DFT results

Q: What does LDA on r2SCAN+rVV10 geometries give for a free-standing (-111) film of 4 cation layers cut from monoclinic (P21/c) Hf0.5Zr0.5O2 (Hf and Zr in alternate planes, bare) (remark: not checked against measurements)?
A: The surface formation energy (mean of both faces) is 1.3 J m⁻², the relative energy ΔE referenced to monoclinic P21/c bulk is 460.3 meV per cation and the magnitude of the vacuum-level offset between the two faces is 0.01 eV.